According to HSE, GeSi5N8 in F-43m (-1.6% uniaxial strain along [111]) has a computed band gap of 4.64 eV.